- HfFeP [Pnma]: PBE formation energy per atom -1.04 eV per atom
- ThPtPb [#216]: r2SCAN total magnetic moment per atom 0.00 μB/atom
- Pd2MnGa [#139]: r2SCAN maximum magnetic moment on an individual atom 4.05 Bohr magnetons, net magnetization 0.88 T, magnitude of the spin polarization at the Fermi level 20 %, lowest energy among non-FM spin configurations, referenced to FM 25 meV per magnetic atom
- CsAgF4 (cesium tetrafluoroargentate(III)) [#140]: r2SCANh volume per atom 20.6 Å³/atom
- SrAc2SeF6 [#164]: r2SCANh formation energy per atom -4.18 eV per atom
- La2PdTe3 [#156]: PBE formation energy per atom -1.30 eV per atom
- Li2ZrN2 (lithium zirconium nitride) [#164]: HSE06 formation energy per atom -1.22 eV per atom
- Zn3FeTeSe3 [#25]: r2SCAN maximum magnetic moment on an individual atom 3.27 Bohr magnetons, net magnetization 0.00 T, lowest energy among non-FM spin configurations, referenced to FM -68 meV per magnetic atom